DFT results

crystal  space group  case  theory  remark  elastic constant C44 [GPa]
TiZnCd₂  #123  using the TiZnIn₂ cell parameters  PBEsol  doubtful: differences from other cells or methods may come from unequal k-meshes, smearings or other settings  58.27